Calculated properties

formula  system  theory  remark  ΔE_rxn of O vacancy filling (½F₂ reference, charge 0 → +1, E_F = E_C, negative when favored) [eV]  ΔE_rxn of O vacancy filling (½F₂ reference, charge +2 → +1, E_F = E_C, negative when favored) [eV]
F on O's site in amorphous InGaZnO4  at an O site originally bonded to Ga at 1.81 Å, Zn at 2.00 Å, In at 2.10 Å  DFT-r2SCAN  a learned potential made the glass; not checked against measurements; one site in one model  -4.56  -4.21